Calculated properties

| compound | case | functional | remark | result |
|---|---|---|---|---|
| α-Al$_2$O$_3$ | O–Hf defect pair (O$_{i}$–Hf$_{Al}$), charge -1 | r²SCAN | such values missed their lab check, which had only other elements | initial-state ΔBE(Al 2p) vs. defect-free crystal (single atom at r = 2.3 Å from defect center) -0.20 eV; initial-state ΔBE(Al 2p) vs. defect-free crystal (single atom at r = 2.5 Å from defect center) -0.12 eV; initial-state ΔBE(Al 2p) vs. defect-free crystal (single atom at r = 2.6 Å from defect center) -0.30 eV; initial-state ΔBE(Al 2p) vs. defect-free crystal (single atom at r = 4.4 Å from defect center) -0.69 eV |
| (101) surface of α-cristobalite SiO$_2$ with a single-silanol density of 4.9 nm⁻² | C atom (in C8H23OSb2Si2; bonded to 3 H and Si; one of 6 alike) of the adsorbed product of the step O-Sb(OEt)2* + Sb(SiMe3)3 → O-Sb(OEt)(Sb(SiMe3)2)* + SiMe3(OEt) (earlier: Sb(OEt)3 binds at O-H and loses OEt as EtOH), coverage 0.61 per nm² | PBEsol ΔSCF on r2SCAN+rVV10 geometries | its lab check passed, but had no case like this; the product may have lower forms; less sure, as electrons probably drifted into a level that the hole pulls down | C 1s binding energy (referenced to the vacuum level of the adsorbate-free surface, calibrated to one measured line) 289.86 eV |
| Ga$_2$O$_3$ in the amorphous state | O atom (neighbours Ga at 1.85 Å (which has 5 O), Ga at 1.87 Å (4 O), Ga at 1.91 Å (3 O); 5.02 Å from the defect) at an O vacancy holding one H (charge 0; as H on metal; the missing O was bonded to 3 Ga; nearest metals Ga at 1.9 Å, Ga at 2.1 Å, Ga at 2.1 Å, Ga at 3.1 Å and Ga at 3.6 Å) | HSE06 on r2SCAN geometries | not checked against measurements; a learned potential made the glass; this form is never the stable one in HSE06 | ¹⁷O a$_{iso}$ -121 MHz; ¹⁷O hyperfine tensor eigenvalue closest to zero -110 MHz; ¹⁷O hyperfine tensor eigenvalue of second-largest magnitude -111 MHz; ¹⁷O HFC tensor principal value of greatest magnitude -142 MHz |
| amorphous InGaZnO4 (cooled at 270 K/ps) | O atom (bonded to 2 In and 2 Zn; to 3 In and 1 Zn without the defect; 2.26 Å from the defect) at an O vacancy with one H 4.6 Å away (charge +1; as H on metal; the missing O was bonded to 1 In and 3 Zn; the metals nearest to the vacant site are Zn at 1.9 Å, Zn at 2.3 Å, In at 2.6 Å, Zn at 2.9 Å and Ga at 3.2 Å) | HSE06 on r2SCAN geometries | such values missed their lab check; a learned potential made the glass; includes a lasting rearrangement of the glass | ¹⁷O QCC (C_Q) 2.77 MHz |
| amorphous gallium-zinc oxide (5:1 Ga:Zn) | Ga atom (bonded to 6 O; 3.41 Å from the defect) at an O vacancy holding two H (charge 0; as two H on metals; the missing O was bonded to 3 Ga; nearest metals Ga at 1.7 Å, Ga at 1.9 Å, Ga at 2.3 Å, Ga at 3.3 Å and Ga at 3.4 Å) | r²SCAN | not checked against measurements; a learned potential made the glass; with the core hole its sign may differ | initial-state Ga 1s core-level binding energy shift relative to the Ga average in the defect-free film -0.28 eV; Ga 1s binding energy shift without final-state effects, relative to the same atom in the absence of the defect -0.05 eV |
| amorphous In-Ga oxide (In:Ga = 3:1) | O atom (bonded to 2 In and 1 Ga; 3.78 Å from the defect) at an O vacancy holding two H (charge +2; as one H on metal and a hydroxyl; the missing O was bonded to 4 In; nearest metals In at 2.2 Å, In at 2.2 Å, In at 2.2 Å, In at 2.7 Å and In at 3.8 Å) | LAK on r2SCAN geometries | such values missed their lab check; a learned potential made the glass | ¹⁷O QCC (C_Q) 4.98 MHz |
| Ca- and Nb-codoped o-HfO$_2$ (Pca2₁), Ca at 6.25% and Nb at 12.5% of the cation sublattice | stress-free, one quasi-random Hf26Nb4Ca2O64 cell | LDA | not checked against measurements | Hill average of the bulk modulus, K$_H$ 226 GPa; polycrystalline shear modulus in the Hill approximation 109 GPa |
| zinc blende AlSb | Na at the Al position, charge -2, no free-carrier scattering, 1e20 defects/cm³, 300 K, relaxation-time approximation | PBEsol (partly with r2SCAN force constants) + T-matrix and Boltzmann transport | the same calculation in r2SCAN missed its lab check on dopants that give free carriers; the defect's scattering is probably a little low; rough, as an atom is too loosely held to be harmonic | phonon frequency at 50% cumulative lattice thermal conductivity 1.5 THz; mean free path below which phonons carry 50% of the heat 94 nm |